Calculated properties

DFT-LDA run on NiGaGe (P4/nmm) finished: density of states within about 0.4 eV of the Fermi level = 0.393 states/eV per atom